α-MnTe: theory against experiment

Lattice thermal conductivity at 300 K
- calculated, r²SCAN+rVV10: 2.2 W/(m K)
- measured: 0.013 W/(cm K), or 1.3 W/(m K) (thermal conductivity, 298 K, stoichiometric)

Cohesive energy
- calculated, r²SCAN+rVV10: 3.54 eV/atom
- calculated, PBE: 3.28 eV/atom
- calculated, r2SCAN: 3.31 eV/atom
- measured: 585 kJ/mol, or 3.03 eV per atom (heats of formation)

Electronic dielectric constant
- calculated, r²SCAN shifted to the HSE06 gap: 10.7
- calculated, PBEsol+U: 12.2
- calculated, r²SCAN+rVV10 shifted to the HSE06 gap: 11
- calculated, HSE06: 10.9
- measured: 11.5 (hexagonal, single crystal, 300 K, unpolarised light, Kramers-Kronig of IR reflectance)